DFT results

VNbCN (C2/m), at 6 GPa by DFT (r2SCAN) → longest Nb bond length in the first coordination shell 2.202 Å, volumetric change -1.930 %